Calculated properties

Compound & Space group & System & Theory & Remark & Substitution energy [eV] \\
\hline
Ag2W2O7 & P-1 & V substituting for W (5-fold site), 1 in 8 & vdW-DF2 & doubtful: it includes the strain energy of another functional's geometry & 0.9 \\
In3Al3P5As & P1, #1 & lead-for-indium substitution (Pb(In)) (site 2 of 3), 1 out of 6 & HSE06 hybrid DFT & - & 1.8 \\
YScHf2P4 & P2/m & As substituting for P (next to 3 Hf, 1 Sc and 2 Y), 1 in 16 & r2SCAN meta-GGA & - & 0.4 \\
chalcopyrite CdSnP2 & I-42d & Ti substituting for Sn, 1 in 8 & r2SCAN+D3(BJ)-ATM+SOC & doubtful: it includes the strain energy of another functional's geometry & -0.9 \\
Y4PtSe2S & P2/m, #10 & lanthanum-for-yttrium substitution (La(Y)) (next to 2 Pt, 1 S and 3 Se), 1 out of 16 & PET-OMAD-S (machine-learned potential) & - & 0.0 \\
Ba3PAs & Cmmm & Ge substituting for As (4-fold site), 1 in 6 & r2SCAN+D3(BJ)-ATM & - & 2.0 \\
chromium boride (CrB4) & Immm, #71 & oxygen-for-boron substitution (O(B)), 1 out of 24 & DFT-LDA & doubtful: it includes the strain energy of another functional's geometry & 1.3 \\
NbMn4In & F-43m & Hg substituting for In, 1 in 4 & PET-OMat-S (machine-learned potential) & - & 0.8 \\